Ir [Fm-3m], cleavage through a sheet of Se on Ir sites in the (111) plane, 3.91 Se per nm² or 1 per 4 primitive cells of the plane, neutral cell, cut between atomic planes 2.22 Å apart
functional: r2SCAN
remark: not checked against measurements
change in the work of rigid separation from the pure host value, per selenium atom: -1.77 eV
peak tensile stress in unrelaxed cleavage: 31.9 GPa
relative change in cohesive strength (peak traction) vs. the pure crystal: -24.8 %